Computed values

Crystal, Symmetry, Theory, Effective mass of electrons [mₑ]
BiSbS3, #12, HSE06 with spin-orbit coupling where it matters, 0.38